Calculated properties

r²SCAN+rVV10 predicts that cubic BaS(100) covered by tetragonal CuAl<sub>2</sub>(101) has a d<sub>min</sub> (film–substrate) of 2.25 Å and an interfacial dipole energy of 2.38 eV.

r²SCAN+rVV10 gives orthorhombic Ca<sub>2</sub>SnO<sub>4</sub>(010) covered by rhombohedral Bi<sub>4</sub>Se<sub>3</sub>(0001) (remark: this method failed a lab check: work of separation) a work of separation per unit area of 0.50 J/m^2.

r²SCAN+rVV10 with HSE06 band edges predicts that an orthorhombic Sr<sub>2</sub>Ge(010)/cubic CdTe(111)B stack has a valence band offset of Sr<sub>2</sub>Ge with respect to CdTe of 0.35 eV and a conduction band offset of Sr<sub>2</sub>Ge with respect to CdTe of -0.16 eV.

r²SCAN with HSE06 band edges predicts that a film of VSi<sub>2</sub> on diamond(110) (remark: this method failed its lab check) has an n-SBH of 4.36 eV and a p-SBH of 0.94 eV.

r²SCAN+rVV10 predicts that orthorhombic Ta<sub>3</sub>N<sub>5</sub>(001) covered by rhombohedral KLuS<sub>2</sub>(0001) has a work of separation per unit area of 0.73 J/m^2, a d<sub>min</sub> (film–substrate) of 2.62 Å and an interfacial dipole energy of -3.23 eV.

r²SCAN+rVV10 gives tetragonal Ba<sub>4</sub>As<sub>2</sub>O(001) covered by hexagonal AlN(11-20) a work of separation per unit area of 0.95 J/m^2, a d<sub>min</sub> (film–substrate) of 2.63 Å and an interfacial dipole energy of 0.88 eV.

r²SCAN with HSE06 band edges gives Nb4N5 on AlN(0001) (remark: this method failed its lab check) an n-SBH of 3.05 eV and a p-SBH of 2.56 eV.

r²SCAN+rVV10 with HSE06 band edges gives a tetragonal AuBr(001)/cubic Ag<sub>3</sub>PO<sub>4</sub>(100) stack a valence band offset of AuBr with respect to Ag<sub>3</sub>PO<sub>4</sub> of 0.07 eV and a conduction band offset of AuBr with respect to Ag<sub>3</sub>PO<sub>4</sub> of 0.81 eV.

r²SCAN+rVV10 gives Fm-3m Fe3Al(110) on P-4m2 AlInP2(100) [zincblende (110)] (remark: this method failed a lab check: work of separation) a work of separation per unit area of 2.43 J/m^2.

DFT-r2SCAN gives Ta<sub>3</sub>Re on an a-Al<sub>2</sub>O<sub>3</sub> substrate (remark: a learned potential made the glass; this method failed a lab check: effective work function on HfO₂) a metal gate effective work function of 3.927 eV.

r²SCAN with HSE06 band edges gives Ga on an a-Al<sub>2</sub>O<sub>3</sub> substrate (remark: a learned potential made the glass; doubtful) a p-SBH of 4.385 eV.

r²SCAN+rVV10 gives Fm-3m NbN(100) on Fm-3m YN(100) (remark: this method failed a lab check: work of separation) a work of separation per unit area of 1.16 J/m^2.

r²SCAN+rVV10 predicts that the Tl(0001)/B-terminated AlB<sub>2</sub>(0001) interface has an interface separation energy of 1.45 J/m^2, a min(W<sub>sep</sub>, 2γ_metal) of 0.94 J/m^2, a Young's contact angle of 0 ° and a metal–substrate distance of 2.54 Å.

HSE06 + SOC gives In0.3125Ga0.6875Sb/AlP0.3125Sb0.6875 on GaSb(001) a conduction band offset of AlP<sub>0.3125</sub>Sb<sub>0.6875</sub> with respect to In<sub>0.3125</sub>Ga<sub>0.6875</sub>Sb of 0.173 eV, a valence band offset of In<sub>0.3125</sub>Ga<sub>0.6875</sub>Sb with respect to AlP<sub>0.3125</sub>Sb<sub>0.6875</sub> of 0.631 eV, a calculated band gap E<sub>g</sub> of In<sub>0.3125</sub>Ga<sub>0.6875</sub>Sb of 0.351 eV and a calculated band gap E<sub>g</sub> of AlP<sub>0.3125</sub>Sb<sub>0.6875</sub> of 1.156 eV.

DFT-r2SCAN gives a film of Mo<sub>2</sub>N on InAlP<sub>2</sub>(110) an interface energy per unit area of 1.02 J/m^2.

r²SCAN with HSE06 band edges gives a film of TiP on AlN(0001) (remark: this method failed its lab check) an n-SBH of 2.76 eV and a p-SBH of 2.84 eV.

r²SCAN+rVV10 gives orthorhombic MgGeN<sub>2</sub>(010) covered by orthorhombic P(010) a work of separation per unit area of 0.62 J/m^2, a d<sub>min</sub> (film–substrate) of 1.70 Å and an interfacial dipole energy of 0.71 eV.

r²SCAN with HSE06 band edges gives a film of ZrW<sub>2</sub> on 6H-SiC(0001) (remark: this method failed its lab check) an n-SBH of 0.88 eV and a p-SBH of 2.03 eV.

r²SCAN+rVV10 with HSE06 band edges gives a cubic TbMg(110)/cubic LaAlO<sub>3</sub>(110) Schottky contact (remark: this method failed a lab check: a barrier's change between two metals on one substrate; 4f levels left out) an n-SBH of 0.39 eV and a p-SBH of 4.48 eV.

r²SCAN+rVV10 predicts that P-6m2 TaN(10-11) on Cmcm BaCu4S3(010) (remark: this method failed a lab check: work of separation) has a work of separation per unit area of 2.50 J/m^2.

r²SCAN+rVV10 with HSE06 band edges predicts that a cubic NdCd(111)/cubic HfO<sub>2</sub>(111) Schottky contact (remark: this method failed a lab check: a barrier's change between two metals on one substrate; 4f levels left out) has an n-SBH of 0.67 eV and a p-SBH of 4.76 eV.

r²SCAN with hybrid band edges gives amorphous Be0.6Nd0.4O1.2 on InP (remark: a learned potential made the glass; this method failed its lab check; 4f levels left out) a conduction band offset (CBO, Be<sub>0.6</sub>Nd<sub>0.4</sub>O<sub>1.2</sub> relative to InP) of 2.689 eV and a valence band offset (VBO, barrier for holes) of 1.997 eV.

r²SCAN with hybrid band edges predicts that the interface between a-Al<sub>0.5</sub>Sc<sub>0.5</sub>O<sub>0.91</sub>N<sub>0.39</sub> and 4H-SiC (remark: a learned potential made the glass) has a valence band offset (VBO, barrier for holes) of 1.025 eV.

dielectric-dependent PBE0 gives amorphous La0.7B0.3O1.5 on Si (remark: a learned potential made the glass; this method failed its lab check) a calculated E<sub>g</sub>,ins of 6.002 eV.